Computed values

With WC, we obtain for the zinc-blende FeN(110) surface (space group F-43m) (10.5 Å thick layer) a work function of 5.05 eV.
With DFT (PBE), we obtain for a (10-10) film of TaW2 (about 8 Å thick ({211} on the underlying cubic axes), with Mo for the outermost W) a work function of 4.03 eV.
With DFT (PBEsol), we obtain for the rock-salt ZrC(001) surface (space group Fm-3m) (7.0 Å thick layer) a work function of 3.87 eV. Measurements on ZrC (Fm-3m) find a work function of 3.8 eV.
With DFT (PBEsol), we obtain for the (110) surface of NaBi (space group P4/mmm) (4.8 Å film) a work function of 2.90 eV.
Calculations on the As2 Co1 Ni1(11-20) surface (space group P-3m1) (5.4 Å thick layer) with optB86b-vdW yield a work function of 5.05 eV.
With DFT (PBEsol), we obtain for the (11-20) surface of PdNiIn3 (space group P3m1) (6.7 Å film) a work function of 4.42 eV.
Calculations on the NaTl-type LiCd(111) surface (15.3 Å thick layer) with BLYP yield a work function of 3.59 eV.
With DFT (PBEsol), we obtain for the Nb1 O4 Ti1(010) surface (space group Cmmm) (13.5 Å thick layer) a work function of 4.41 eV.
With DFT (r2SCAN), we obtain for the Ta1 W1(100) surface (space group Cmmm) (8.1 Å thick layer) a work function of 3.96 eV.
Calculations on the C2 Ge5 Si3(010) surface (space group Cm) (5.5 Å thick layer) with DFT (LDA) yield a work function of 4.63 eV.
With WC, we obtain for the C1 N3 Ti4(110) surface (space group P4/mmm) (4.2 Å thick layer) a work function of 2.87 eV.
With hybrid DFT (HSE06), we obtain for a thin (11-20)-oriented layer of Bi1 Na1 S2 (around 8 Å thick, {110} surface in the parent cubic setting, substitutional Ti on the outermost Bi sites) a work function of 3.54 eV.